First-principles data

| crystal | symmetry | method | result |
|---|---|---|---|
| ThSiO4 | I41/amd | Boltzmann equation in r2SCAN | relative coherence contribution to the lattice thermal conductivity at 300 K (BTE, r2SCAN) 2.00 %; κL anisotropy (max/min) at 300 K from the r²SCAN phonon BTE 1.25; lattice thermal conductivity along the least conductive direction at 300 K (BTE, r2SCAN) 14.17 W/(m K); average frequency-normalised phonon linewidth at 300 K (Boltzmann transport, r2SCAN) 0.90 %; isotropic average of the lattice thermal conductivity at 300 K at the r2SCAN level 15.37 W/(m K) |
| NaIn5S8 | F-43m | Boltzmann equation in r2SCAN+rVV10 | relative coherence contribution to the lattice thermal conductivity at 300 K (BTE, r2SCAN) 14.88 %; κL anisotropy (max/min) at 300 K from the r²SCAN phonon BTE 1.00; lattice thermal conductivity along the least conductive direction at 300 K (BTE, r2SCAN) 1.80 W/(m K); average frequency-normalised phonon linewidth at 300 K (Boltzmann transport, r2SCAN) 3.75 %; average lattice thermal conductivity at 300 K from the Boltzmann transport equation with r2SCAN 1.80 W/(m K); orientationally averaged lattice contribution to the thermal conductivity for a crystallite size of 50 nm at 300 K (vdW-corrected r2SCAN) 1.1 W/(m K) |
| ordered Mg₀.₅Cd₀.₂₅Zn₀.₂₅S | I4̄2m, #121 | Boltzmann equation in r2SCAN+rVV10 | relative coherence contribution to the lattice thermal conductivity at 300 K (BTE, r2SCAN) 1.41 %; κL anisotropy (max/min) at 300 K from the r²SCAN phonon BTE 1.33; lattice thermal conductivity along the least conductive direction at 300 K (BTE, r2SCAN) 7.87 W/(m K); average frequency-normalised phonon linewidth at 300 K (Boltzmann transport, r2SCAN) 1.24 %; average lattice thermal conductivity at 300 K from the Boltzmann transport equation with r2SCAN 9.61 W/(m K); orientationally averaged lattice contribution to the thermal conductivity for a crystallite size of 20 nm at 300 K (vdW-corrected r2SCAN) 2.51 W/(m K) |
| Zr₂MgO₅ | Cmcm, #63 | Boltzmann equation in r2SCAN | relative coherence contribution to the lattice thermal conductivity at 300 K (BTE, r2SCAN) 4.74 %; κL anisotropy (max/min) at 300 K from the r²SCAN phonon BTE 1.27; lattice thermal conductivity along the least conductive direction at 300 K (BTE, r2SCAN) 8.12 W/(m K); average frequency-normalised phonon linewidth at 300 K (Boltzmann transport, r2SCAN) 2.60 %; isotropic average of the lattice thermal conductivity at 300 K at the r2SCAN level 9.52 W/(m K) |